* amorphous Ga-Zn mixed oxide with a molar Ga-to-Zn ratio of 1:1, Ga atom (bonded to 5 O at 1.86 to 2.06 Å), sample 2, generated by quenching, no defect introduced: r2SCAN with semicore states (remark: such values missed their lab check; a learned potential made the glass) quadrupole coupling C_Q of ⁷¹Ga 26.9 MHz
* low-density a-InGaZnO₄ model with ρ = 5.24 g·cm⁻³, Ga atom (with a share of the trapped electrons; neighbours O at 1.84, 1.86 and 2.02 Å; nearest metal In at 2.64 Å; 1.48 Å from the defect) at an O vacancy (charge 0; the missing O was bonded to 1 In, 1 Ga and 2 Zn; nearest metals Ga at 1.5 Å, In at 1.9 Å, Zn at 2.4 Å, Zn at 2.5 Å and Zn at 3.6 Å): LAK on r2SCAN geometries (remark: such values missed their lab check; a learned potential made the glass) quadrupole coupling C_Q of ⁷¹Ga 24.8 MHz, field-gradient asymmetry η 0.38
* amorphous phase of In-Ga-Zn-O with 1:4:1 cation stoichiometry, Ga atom (bonded to 5 O; 3.03 Å from the defect) at interstitial H (charge +1; as a hydroxyl; nearest metals In at 2.4 Å, Ga at 2.5 Å, Ga at 2.6 Å, Ga at 2.8 Å and Ga at 3.0 Å): r2SCAN meta-GGA (remark: such values missed their lab check; a learned potential made the glass) quadrupole coupling C_Q of ⁷¹Ga -10.4 MHz, field-gradient asymmetry η 0.60
* Ga₂O₃ with an amorphous structure, Ga atom (bonded to 5 O; 3.63 Å from the defect) at an O vacancy (charge +2; the missing O was bonded to 2 Ga; nearest metals Ga at 2.4 Å, Ga at 2.7 Å, Ga at 3.0 Å, Ga at 3.3 Å and Ga at 3.5 Å): r2SCAN meta-GGA (remark: such values missed their lab check; a learned potential made the glass; the sign means little, as η is near 1) quadrupole coupling C_Q of ⁷¹Ga -18.6 MHz, field-gradient asymmetry η 0.98
* amorphous In-Ga-Zn oxide (In:Ga:Zn = 1:2:1), Ga atom (bonded to 4 O; 3.68 Å from the defect) at interstitial H (charge +1; as a hydroxyl; nearest metals Zn at 2.4 Å, Zn at 2.5 Å, Zn at 2.7 Å, Ga at 3.1 Å and Ga at 3.1 Å): HSE06 on r2SCAN geometries (remark: such values missed their lab check; a learned potential made the glass) quadrupole coupling C_Q of ⁷¹Ga 9.5 MHz
* amorphous In-Ga mixed oxide with a molar In-to-Ga ratio of 2:1, Ga atom (bonded to 5 O; to 4 O without the defect; 2.37 Å from the defect) at interstitial H (charge +1; as a hydroxyl; nearest metals Ga at 2.4 Å, In at 2.4 Å, Ga at 2.6 Å, Ga at 2.6 Å and In at 2.8 Å): HSE06 on r2SCAN geometries (remark: such values missed their lab check; a learned potential made the glass; includes a lasting rearrangement of the glass) quadrupole coupling C_Q of ⁷¹Ga -28.2 MHz
* amorphous In-Ga-Zn oxide (In:Ga:Zn = 1:3:2), Ga atom (bonded to 4 O; 3.87 Å from the defect) at an O vacancy (charge +2; the missing O was bonded to 1 In, 1 Ga and 1 Zn; nearest metals In at 2.2 Å, Ga at 2.5 Å, Zn at 2.7 Å, Zn at 3.0 Å and Ga at 3.8 Å): HSE06 on r2SCAN geometries (remark: such values missed their lab check; a learned potential made the glass; includes a lasting rearrangement of the glass) quadrupole coupling C_Q of ⁷¹Ga -19.0 MHz
* amorphous In-Ga-Zn oxide (In:Ga:Zn = 2:1:1), Ga atom (bonded to 5 O; 2.68 Å from the defect) at an O vacancy (charge +2; the missing O was bonded to 3 In; nearest metals In at 2.2 Å, In at 2.5 Å, Ga at 2.7 Å, Zn at 2.7 Å and Zn at 2.8 Å): r2SCAN meta-GGA (remark: such values missed their lab check; a learned potential made the glass; includes a lasting rearrangement of the glass) quadrupole coupling C_Q of ⁷¹Ga 10.2 MHz, field-gradient asymmetry η 0.60
* amorphous Ga-Zn mixed oxide with a molar Ga-to-Zn ratio of 5:1, Ga atom (bonded to 5 O; 3.89 Å from the defect) at an O vacancy holding one H (charge +1; as H on metal; the missing O was bonded to 3 Ga; nearest metals Ga at 1.8 Å, Ga at 2.2 Å, Ga at 2.4 Å, Ga at 3.3 Å and Ga at 3.5 Å): r2SCAN meta-GGA (remark: such values missed their lab check; a learned potential made the glass) quadrupole coupling C_Q of ⁷¹Ga 11.2 MHz, field-gradient asymmetry η 0.56
* amorphous phase of In-Ga-Zn-O with 3:2:1 cation stoichiometry, Ga atom (bonded to 5 O at 1.86 to 2.24 Å), sample 2, generated by quenching, no defect introduced: HSE06 on r2SCAN geometries (remark: such values missed their lab check; a learned potential made the glass) quadrupole coupling C_Q of ⁷¹Ga 11.5 MHz
* amorphous In-Ga oxide (In:Ga = 3:1), Ga atom (bonded to 4 O; 3.29 Å from the defect) at interstitial H (charge +1; as a hydroxyl; nearest metals In at 2.6 Å, In at 2.7 Å, In at 2.8 Å, In at 2.9 Å and In at 3.0 Å): LAK on r2SCAN geometries (remark: such values missed their lab check; a learned potential made the glass; includes a lasting rearrangement of the glass; the sign means little, as η is near 1) quadrupole coupling C_Q of ⁷¹Ga 20.0 MHz
* amorphous In-Ga mixed oxide with a molar In-to-Ga ratio of 1:2, Ga atom (bonded to 4 O; 3.02 Å from the defect) at an O vacancy holding one H (charge -1; as H on metal; the missing O was bonded to 2 In and 1 Ga; nearest metals Ga at 1.5 Å, In at 2.0 Å, In at 2.4 Å, Ga at 3.0 Å and Ga at 3.4 Å): r2SCAN meta-GGA (remark: such values missed their lab check; a learned potential made the glass; metals trap two of the electrons, and in HSE06 such forms are almost never as stable as charge +1) quadrupole coupling C_Q of ⁷¹Ga -14.4 MHz, field-gradient asymmetry η 0.69